* LiMnPO4 in Cmcm, orthorhombic: r2SCAN+U n-type DOS effective mass 0.52 m_e, NC (300 K) 9.5e+18 cm^-3, energy separation to the next conduction band of the same spin 0.65 eV, mh* 5.2 m_e, mh* (DOS) 9.7 m_e, valence-band effective DOS at 300 K 7.6e+20 cm^-3